r2SCAN+rVV10 shifted to the HSE06 gap gives Rb2Li2ZrSe4 in C2/m a refractive index in the long-wavelength limit of 2.40, an electronic dielectric constant of 5.76, a refractive index at 589 nm of 2.67, a long-wavelength birefringence of 0.203, a birefringence (λ = 589 nm) of 0.121 and a photon energy hν at the 1 per micron onset of direct absorption of 1.76 eV.
r2SCAN meta-GGA gives Nb9Co2S6 in P-62m (remark: metallic, and in good metals electrons carry most of the heat) a B/G of 2.12, a longitudinal sound velocity of 5.70 km/s, a transverse elastic wave velocity v_t of 3.07 km/s, a Debye velocity of 3.42 km/s, a Debye temperature (Θ_D) of 387 K and a minimum lattice contribution to the thermal conductivity of 0.95 W/m-K.
r2SCAN meta-GGA gives In5AuPd6 in Immm an average QTAIM atomic volume of Pd of 17.9 Å^3, an average QTAIM atomic volume of Au of 19.8 Å^3 and an average QTAIM atomic volume of In of 15.8 Å^3.
r2SCAN+rVV10 shifted to the HSE06 gap gives Tl2GeCl4F2 in C2/m a refractive index in the long-wavelength limit of 1.94, an electronic dielectric constant of 3.77, a refractive index at 589 nm of 1.99, a long-wavelength birefringence of 0.119, a birefringence (λ = 589 nm) of 0.133 and an Abbe value of 29.
HSE06 hybrid DFT predicts that CrPbF5 in C2/c has a calculated bandgap energy of 4.90 eV.
r2SCAN+rVV10 predicts that U2SeS3 in R-3m has a formation energy from the elements of -1.63 eV/atom.
r2SCAN meta-GGA gives Au2SrGe in Cmcm a formation energy from the elements of -0.55 eV/atom.
r2SCAN meta-GGA gives MgAg6Al2 in P42/mnm a volume-normalized absorption cross section of a small nanosphere in water (400–700 nm) of 17 μm²/μm³ and a volume-normalized absorption cross section of a small nanosphere in water (700–1350 nm) of 3.6 μm²/μm³.